| Compound | Symmetry | Case | Theory | Remark | Result |
|---|---|---|---|---|---|
| pre-reaction complex of the gas-phase protolysis InFI2 + HI → InI3 + HF | - | singlet | ωB97X-D3(BJ) | - | entropy minus the summed entropies of the isolated reactants, all at 1 bar and 298 K -125.6 J/(mol K); total Hirshfeld charge of the reactant 1 fragment -0.27 e |
| the gas-phase dissociative ionization e⁻ + GeCl3(SMe) → GeCl3 + SMe⁺ (rearranged) + 2 e⁻ | - | - | PBE0-D3(BJ)//ωB97X-D3(BJ) | not checked against measurements | 0 K thermochemical threshold energy 10.98 eV |
| hydroxylated wurtzite ZnO(0001), with 5.6 bridging OH per nm² | - | surface Zn atom (bonded to 3 O, and to C of the adsorbate; 1.0 Å below the adsorbate-free surface's top heavy atom) beside reacted AlMe3 (split into C2H6Al (on O) and CH3 (on Zn)), coverage 0.92 per nm² | r2SCAN ΔSCF on r2SCAN+rVV10 geometries | its lab check passed, but had no case like this; the slab has an unscreened polarization field; the slab's own field lowers the top's lines by roughly 0.2 eV against the substrate's; other products may be lower | binding energy offset of the zinc 2p3/2 photoemission peak from the substrate's own peak -0.31 eV; ΔBE_initial(Zn 2p3/2) vs. substrate peak -0.11 eV |
| GaN(0001) with 75% of a monolayer of Cl, counted per top Ga atom | - | one impact of a neutral 15 eV Ar atom, incident along the normal, on a line that passes 1.42 Å from Cl 1.8 Å above the top and 0.16 Å from Ga 0.1 Å below the top, slab at 0 K, depths below the host's highest atom, negative above it | r2SCAN molecular dynamics | one trajectory, not a mean | potential energy change ΔV at 46.4 fs along the trajectory 5.75 eV; potential energy change ΔV at 63.1 fs along the trajectory 6.12 eV; potential energy change ΔV at 127.7 fs along the trajectory 8.09 eV; potential energy change ΔV at 150.1 fs along the trajectory 6.50 eV; potential energy change ΔV at 169.8 fs along the trajectory 6.60 eV; potential energy change ΔV at 209.1 fs along the trajectory 5.98 eV |
| SiHI(ads) → SiH(ads) + I(ads) on HfSi(210) (Si termination, b < c < a setting) | - | - | r2SCAN+rVV10//rev-vdW-DF2 | not checked against measurements | reaction energy at infinite separation of the adsorbed species 0.01 eV |
| initially bare Si(100), with buckled dimers (p(2×2)), then modified (added Br: 13.5 per nm²) | - | recoil ejection of SiBr3 from the surface, kick along the outward normal to the group SiBr3 as a whole, which has 1 Si-Si bond to the surface and whose Si lies 2.04 Å below the highest atom, 1.18 nm² cell at 0 K, one trajectory after a recoil of 2.562 eV, the departing fragment being the kicked atoms with any ligands that hung on them, less any that have broken away | r2SCAN molecular dynamics | - | elevation gain of the departing fragment at 39.58 fs 0.52 Å; elevation gain of the departing fragment at 83.3 fs 1.01 Å; elevation gain of the departing fragment at 146.89 fs 1.53 Å; elevation gain of the departing fragment at 337.68 fs 2.00 Å; elevation gain of the departing fragment at 476.79 fs 2.51 Å; elevation gain of the departing fragment at 596.03 fs 3.01 Å |
| gas-phase protolysis Ru(MeCp)2 + CH3OH → Ru(CH3O)(MeCp) + MeCpH | - | MeCpH: 1-methylcyclopentadiene | r2SCAN-D4//ωB97X-D3(BJ) | the same calculation in ωB97M-V missed its lab check on activation energies; the saddle lies below the separated products | ΔH‡(298 K) relative to separated reactants on the singlet surface 158.6 kJ/mol |
| O vacancy with 2 added F atoms near the amorphous La2O3/amorphous SiO2 interface | - | 1.8 Å into the amorphous La2O3 from interface 1 | HSE06 | one site in one model; this method missed its lab check | isotropic HFCC (17O) of the atom with the largest spin population, charge state +1 -41.4 MHz |
| AlN(10-10) slab, otherwise clean | - | reaction Al(CH3)2* + H* → AlCH3* + CH4(g) (elimination from an adsorbed fragment; the group's CH3 leaves with the other site's H) at two bonded surface atoms (Al-H and N-Al(CH3)2), 1.23 nm² cell | rev-vdW-DF2//r2SCAN+rVV10 | not checked against measurements; the surface rearranged as it relaxed | reaction energy to the separated products 1.00 eV; reaction energy to the bound products, pre-desorption 0.68 eV; gaseous product desorption energy 0.32 eV |
| amorphous oxide with a metal composition of In:Ga:Zn = 4:1:1 | - | In atom (neighbours O at 2.14, 2.14, 2.15, 2.19 and 2.22 Å; H at 2.06 Å; nearest metal In at 3.19 Å; 2.06 Å from the defect) at an O vacancy holding one H (charge +1; as H on metal; the missing O was bonded to 3 In; nearest metals In at 2.1 Å, In at 2.2 Å, In at 2.2 Å, In at 3.0 Å and In at 3.5 Å) | LAK on r2SCAN geometries | such values missed their lab check, which had only other elements; a learned potential made the glass | ¹¹⁵In NQCC (C_Q) 99 MHz; EFG asymmetry parameter η 0.67 |
| bare InP(110) | - | C atom (bonded to H and 2 C) of intact adsorbed hexafluoroacetylacetone (enol), coverage 0.68 per nm² | HSE06 ΔSCF on r2SCAN+rVV10 geometries | not checked against measurements | C 1s XPS chemical shift with respect to gaseous hfacH (C bonded to H and 2 C) -2.76 eV |
| gaseous Cu(nacnac)(SMe2) | - | name: (dimethyl sulfide)(N,N'-dimethyl-2,4-pentanediiminato)copper | binary-encounter-Bethe (BEB) theory on Hartree-Fock orbitals with an ωB97M-V threshold | not checked against measurements | σ_max (total electron-impact ionization) 32.5 Å²; electron kinetic energy at the ionisation cross-section peak (E_peak) 82 eV |
| free-standing (101) slab of tetragonal (P42/nmc) HfO2 with 6 cation layers | - | indexed on a 3.6 × 3.6 × 5.2 Å cell, bare, doped with 1 Ba for Hf and 1 O vacancy per 45 Å² cell, dopants in the middle layers | r2SCAN on r2SCAN+rVV10 geometries | not checked against measurements; includes the doped film's leaving its phase | energy of solution per Ba ion, rock-salt BaO taken up, monoclinic HfO2 given off -0.139 eV per Ba; absolute change in vacuum-level offset upon doping 0.48 eV |
| β-Si3N4(0001) (NH2: 6.0 nm⁻², NH: 6.0 nm⁻²) | - | band of the bend of NH bonded to two Si (the higher in wavenumber of 2 such; 2 modes per cell) at the reacting site after the step N-H* + N-Hf(NH2)3* → (N)2Hf(NH2)2* + NH3 (earlier: HfCl4 binds at N-H and loses Cl as HCl, then NH3 replaces the grafted group's Cl with NH2, releasing HCl (three times)), 1.5 nm² cell | r2SCAN+rVV10 | such values missed their lab check in r2SCAN+rVV10; the product may have lower forms | harmonic wavenumber of the lowest mode in the band 1177 cm-1; harmonic wave number of the uppermost mode in the band 1196 cm-1; harmonic infrared absorption frequency for surface-normal polarisation 1194 cm-1; harmonic wavenumber ν̃ probed by an in-plane electric field 1180 cm-1 |
| CoSi2 (cobalt silicide) | #225 | V_Co–O complex, O next to 2 Si | r2SCAN | - | partial charge on oxygen from Bader analysis -1.64 e; Bader atomic volume of oxygen 12.2 Å^3 |
| Ga-Zn-O in the amorphous phase (Ga:Zn at. ratio 1:2) | - | metal atom (of those within 4 Å) whose 1s level changes most at interstitial H (charge +1) | LAK on r2SCAN geometries | such values missed their lab check; a learned potential made the glass; some sites include a lasting rearrangement of the glass | ⁶⁷Zn QCC magnitude (C_Q), avg. of 17 sites where the metal is Zn 25.4 MHz; minimum magnitude of the ⁶⁷Zn quadrupolar coupling constant C_Q over 17 sites where that atom is Zn 7.9 MHz; max abs(C_Q) of ⁶⁷Zn over 17 sites where the atom is Zn 50.7 MHz; 1σ spread in the magnitude of C_Q(⁶⁷Zn) across 17 Zn sites 10.0 MHz |
| reaction N2* → 2 N* on Si-terminated NbSi2(10-12) precovered with 5.9 N per nm² | - | 1.53 nm² cell | optB88-vdW//rev-vdW-DF2 | not checked against measurements; the surface itself rearranges; the layer rearranges into a lower form than its reference | reaction energy at infinite separation of the adsorbed species -1.32 eV |
| pristine monoclinic WO3(001) slab after swapping 5.5 O atoms per nm² for 2 Cl atoms each | - | removal of one surface atom as WO2Cl2(g), 1.08 nm² cell | HSE06//r2SCAN+rVV10 | not checked against measurements; a rebuilt layer, which a real surface needn't reach; an upper bound | E_removal (easiest site found, any ligands from the surface) 1.08 eV |
| β-Ga2O3 | C2/m | C on O's site next to Ti on Ga's site, charge 0, spin 1/2, on the Ga site with 6 O at a mean 2.00 Å and the O site with 3 Ga at a mean 1.87 Å, about Cs symmetry, nucleus: O with 2 Ga at 1.85 to 2.00 Å and 1 Ti at 1.92 Å, 2.89 Å from the atom with the most spin, mean of 2 alike | HSE06 | this charge is never the stable one | isotropic ¹⁷O hyperfine constant A_iso -1.45 MHz; ¹⁷O dipolar hyperfine coupling T (A∥ = a_iso + 2T) -3.44 MHz; ∫(ρ↑ − ρ↓) dV over the atom's Voronoi cell 0.019 electrons; p-projected spin magnetization within the atom's PAW sphere 0.014 electrons |
| gaseous TeMe(NHtBu) | - | name: (tert-butylamido)(methyl)tellurium | ωB97M-V//ωB97X-D3(BJ) | the ion is at best metastable | change in cation energy upon geometry optimization from the neutral structure -0.57 eV |
| normal spinel MgAl2O4 | - | Pb substitutional on Mg (Pb_Mg) | r2SCAN with HSE06 band edges | spin-orbit coupling matters here, and is left out; the host's gap may be too narrow | (2+/+) defect level above the top of the valence band 2.56 eV; (2+/+) defect level below the bottom of the conduction band 4.62 eV; (+/0) defect level above the top of the valence band 3.40 eV; (+/0) defect level below the bottom of the conduction band 3.79 eV |
| Si3Ge:V (P-4m2, [V] = 7.5×10²⁰ cm⁻³, 2.08% of Si sites) | - | ordered alloy, periodic array of neutral dopants, site beside 2 Si and 2 Ge, at the undoped r2SCAN lattice, site symmetry mm2, no spin-orbit coupling | r2SCAN | not checked against measurements; another form is close in energy, and other methods may prefer it; one dopant per cell can't show mixed charge states | no. of free carriers per dopant (host conduction or valence band) 0.00 |
| Mo2C (molybdenum carbide) | #60 | V_C–O complex, O next to 6 Mo, including the vacancy's formation, O taken from O2 gas, removed C referred to the pure element | RPBE on rescaled r2SCAN geometries | not checked against measurements | solution energy E_sol excluding zero-point energy -0.16 eV; solution energy including r2SCAN zero-point energy -0.14 eV |
| the reaction Pt(CH3)3(Cp)* → Pt(CH2)(CH3)2(Cp)* + H* on Pt(111) | - | - | optB88-vdW//rev-vdW-DF2 | the same calculation in rev-vdW-DF2 missed its lab check | forward activation barrier from the adsorbed reactant 0.81 eV; E_a,app (from the gas-phase reactant) -0.47 eV |
| hydrogen-terminated Si0.5Ge0.5(100) (2×1 reconstruction, one hydrogen atom at each end of every dimer) | - | band of the antisymmetric C-H stretch of CH2 bonded to C and N (one mode per cell) at the reacting site after the step Si-H* + Hf(NEtMe)4 → Si-Hf(NEtMe)3* + HNEtMe, 1.2 nm² cell | PBEsol | not checked against measurements; one random arrangement of the alloy; the product may have lower forms; rough, from few k-points | integrated IR absorption intensity per cell, summed over both in-plane polarisations 46 km/mol |
| α-Al2O3 | - | Si–Hf complex (Si_Al–Hf_Al), charge -2, atom: Si with 3 O at 1.94 Å and 1 Al at 2.37 Å, part of the defect | HSE06 ΔSCF on r2SCAN geometries | such values missed their lab check; the frozen core may make Si's shifts 10 to 20% too large | ΔE_B(Si 2p) relative to Si_Al (q = +1) -5.77 eV |
| gaseous AsH(NEt2)2 | - | name: bis(diethylamino)arsine | ωB97M-V without VV10//ωB97X-D3(BJ) | not checked against measurements | isotropic static electronic polarizability 22.1 Å^3 |
| exchange reaction MoH(O)2Cl(g) + AlH3(g) → MoH2(O)2(g) + AlH2Cl(g) | - | - | PW6B95-D3(BJ) on a saddle from the learned potential OrbMol-v2 | not checked against measurements; DFT didn't confirm this saddle | transition-state energy without ZPE or thermal corrections vs. the free reactants (singlet route, step 2 of 2) -126.5 kJ/mol |
| surface reaction SiH2Cl2* → SiH2Cl* + Cl* on CsCl-type RuSi (110), Ru/Si-terminated, carrying 12.3 O per nm² beforehand | - | 0.97 nm² cell | rev-vdW-DF2 | this method missed its lab check on clean surfaces' barriers; the layer has a lower arrangement that the search missed; the surface itself rearranges; the layer rearranges into a higher form than its reference, and a lower one may exist; the search may have missed a lower arrangement of the layer; may include a further rebuilding of the surface; only an estimate, as no saddle converged | E_a,app (from the gas-phase reactant) 1.66 eV |
| 4H-SiC:Se (P63mc, [Se] = 1.3×10²¹ cm⁻³, 2.78% of Si sites) | - | periodic array of neutral dopants, site beside 4 C (quasi-cubic), at the undoped r2SCAN lattice, site symmetry 3m, no spin-orbit coupling | TASK on r2SCAN geometries | not checked against measurements; another form is close in energy, and other methods may prefer it; one dopant per cell can't show mixed charge states | no. of free carriers per dopant (host conduction or valence band) 0.00 |
| H-covered In0.5Ga0.5P(001)-2×2 | - | band of the bend of PH bonded to Ga, In and P (the lower in wavenumber of 2 such; one mode per cell) at the reacting site before the step Zn(CH3)2(g) + H* → ZnCH3* + CH4(g) (at a surface P atom; with one H on each dimer), 1.3 nm² cell | r2SCAN+rVV10 | - | harm. freq. 591 cm-1; harmonic band position after H → D exchange 437 cm-1 |
| In-Ga-O in the amorphous phase (In:Ga at. ratio 1:2) | - | O atom (bonded to 2 In and 2 Ga; 3.86 Å from the defect) at an O vacancy (charge +2; the missing O was bonded to 1 In and 2 Ga; nearest metals Ga at 1.7 Å, Ga at 2.0 Å, In at 2.5 Å, Ga at 3.0 Å and Ga at 3.0 Å) | r2SCAN | not checked against measurements; a learned potential made the glass; without the cell's charged background, about 0.2 eV higher per unit of positive charge; with the core hole its sign may differ | initial-state contribution to the O 1s binding energy shift from the average over O atoms in the defect-free film 0.10 eV; initial-state ΔBE(O 1s) vs. the same atom without the defect 0.41 eV |